DFT results

* NiCp2 adsorbed on bare TiN(100), coverage 0.86 per nm², intact: r2SCAN+rVV10 (remark: partly dissociated, with a bond stretched by over 18%; at best metastable, as a reacted form is lower in r2SCAN+rVV10) length of the shortest adsorbate-to-surface C-Ti bond 2.52 Å, length of the shortest adsorbate-to-surface Ni-Ti bond 2.48 Å, length of the shortest adsorbate-to-surface Ni-N bond 1.84 Å, largest change in Ni-C bond length on adsorption 2.020 Å, largest change in d(C–C) from the free to the adsorbed molecule -0.030 Å, largest change in C-H bond length on adsorption 0.021 Å
* SiH3(NiPr2) adsorbed on bare Ti(0001), coverage 0.84 per nm², intact: rev-vdW-DF2 (remark: the program warned about an electronic state; at best metastable, as a reacted form is lower in r2SCAN+rVV10) length of the shortest adsorbate-to-surface C-Ti bond 2.67 Å